Computed values

| Compound | Symmetry | Case | Theory | Remark | Result |
|---|---|---|---|---|---|
| Si0.5Ge0.5(100)-(2×1), with one F on each dimer atom | - | etch step F(g) → F (on its neighbour Si), with the surface's Si-Si parted (the first reaction of F• near the Ge-Si dimer bond of (*Ge)2(*SiF)GeF), 1.22 nm² cell | RPBE//r2SCAN+rVV10 | r2SCAN+rVV10 missed its lab check on barriers; a barrierless path may exist; a lower path may exist; a structure isn't fully relaxed; another bond may react more easily; its electronic state is in doubt; one random arrangement of the alloy; semilocal DFT tends to lower or remove radicals' barriers; the etchant has already bound at the start; the saddle covers only part of the step; the saddle may be that of another motion | reverse barrier 0.81 eV |
| HCl adsorbed on bare α-quartz SiO2(0001), closed by siloxane bridges | - | coverage 0.70 per nm², intact | CCSD(T)-corrected RPA+rSE//r2SCAN+rVV10 | not checked against measurements | adsorption energy (negative if bound) -0.19 eV |
| Ti2CN | I41/amd, no. 141 | silver hopping between interstitial positions, an ordered alloy | DFT-r2SCAN | - | Bader charge of Ag (at the transition state) 0.16 e; magnetic moment of Ag (at the transition state) 0.0 μB; relaxation volume (at the transition state) 26.8 Å³; shortest Ag-N distance (at the transition state) 1.92 Å; shortest Ag-C distance (at the transition state) 1.97 Å; shortest Ag-Ti distance (at the transition state) 2.15 Å |
| beta-Si3N4 | - | boron atom occupying a silicon lattice site complexed with a carbon atom occupying a nitrogen lattice site, in its lowest form at each charge | DFT-r2SCAN | not checked against measurements | relaxation volume (charge 0) -5.2 Å³; slope of the formation energy with tensile biaxial strain in the (001) plane (charge 0) -63 meV/%; slope of the formation energy with tensile strain under uniaxial stress along [100] (charge 0, minimum over orientations) -26 meV/%; slope of the formation energy with tensile strain under uniaxial stress along [100] (charge 0, maximum over orientations) -12 meV/% |
| gaseous GeH2(iPr) | - | name: dihydrido(isopropyl)germanium | ωB97M-V//ωB97X-D3(BJ) | - | change in the cation's energy on relaxing from the neutral's geometry -0.86 eV; change in the anion's energy on relaxing from the neutral's geometry -0.58 eV |
| CH3OH on Ru(0001) precovered with 1.3 ethylbenzene molecules per nm² | - | 1.59 nm² cell, PhEt: ethylbenzene | r2SCAN+rVV10//rev-vdW-DF2 | the same calculation in rev-vdW-DF2 missed its lab check on clean surfaces; the clean surface's cell may differ in width | change in adsorption energy from the clean surface (positive if weaker) 0.15 eV |
| β-Ga2O3 | C2/m, no. 12 | fluorine atom occupying an oxygen lattice site complexed with a lithium atom occupying a gallium lattice site, in its lowest form at each charge | DFT-HSE06 | not checked against measurements | relaxation volume (charge -1, Fermi level at the valence band top) 0.6 Å³; relaxation volume (charge -1, Fermi level at the conduction band bottom) -6.8 Å³; slope of the formation energy with tensile biaxial strain in the (001) plane (charge -1, Fermi level at the valence band top) -4 meV/%; slope of the formation energy with tensile strain under uniaxial stress along [100] (charge -1, Fermi level at the valence band top) 3 meV/% |
| bare W(110) versus amorphous SiO2 with 4.1 OH per nm² | - | initial uptake of HfCl4 after the inhibitor tris(dimethylamino)(methyl)silane (100 Pa; a layer with a one-molecule gap in each cell wherever it stays), precursor at 10 Pa | transition-state theory on rev-vdW-DF2//r2SCAN+rVV10 (no better than guessing on published processes) | this method missed its lab check on sticking probabilities; first steps on ideal surfaces, not a film's selectivity; one patch of a glass that a learned potential made; the slab has a lower form; this approach missed its lab check on selectivity; uptake on SiO2 may be too high; uptake on W(110) may be too high | log10 of the uptake rate on W(110) over that on SiO2 (150 °C) 0.0; log10 of the uptake rate on W(110) over that on SiO2 (250 °C) 0.0; log10 of the uptake rate on W(110) over that on SiO2 (350 °C) 0.3 |
| bixbyite In2O3 | - | lithium atom occupying an indium lattice site, on the In site with 6 O neighbours at a mean 2.19 Å, net spin 1 μB at charge -1 and 0 μB at charge -2 | r2SCAN + one-dimensional multiphonon theory with HSE06 coupling | one charge is never the lowest (negative U); other routes probably dominate; such values missed their lab check badly, and real capture can be far faster | direct multiphonon capture cross-section at 300 K (electron capture at charge -1) 6e-19 cm² |
| aqueous cleavage of the Si-O bond of Si(OSiH3)2(CH3)-OSiH3 (a cluster model of a low-k organosilicate) by water (helped by F⁻) | - | 3 further explicit waters, etchant at 1 mol/L, associative path | r2SCAN-D4/SMD//B3LYP-D4 | this method missed its lab check | Gibbs energy of the reactant complex relative to the separated reactants (25 °C) 26.6 kJ/mol; Gibbs energy of the first transition state relative to the separated reactants (Si-O forms, 25 °C) 68.3 kJ/mol; Gibbs energy of the intermediate relative to the separated reactants (adduct, 25 °C) 62.7 kJ/mol; Gibbs energy of the second transition state relative to the separated reactants (Si-O breaks and H transfer, 25 °C) 100.8 kJ/mol; Gibbs energy of the product complex relative to the separated reactants (25 °C) 17.4 kJ/mol |
| Si | - | substitutional selenium complexed with oxygen at an interstitial site, net spin 0 μB at charge +2 and 1 μB at charge +1 | HISS | this method missed its lab check | transition level above valence band (+2/+1) 0.82 eV; transition level below conduction band (+2/+1) 0.60 eV |
| Ir(111) with one fcc-bound O atom per four top-layer Ir atoms (2×2 periodicity) | - | surface O atom (bonded to Ir, and to W of the adsorbate; 0.8 Å above the adsorbate-free surface's top heavy atom) beside reacted WCl6 (split into Cl5W (on Ir and O) and Cl (on Ir)), coverage 0.98 per nm² | PBEsol ΔSCF on r2SCAN+rVV10 geometries | its lab check passed, but had no case like this; other products may be lower | core-level O 1s binding energy (from the Fermi level, calibrated to one measured line) 530.85 eV |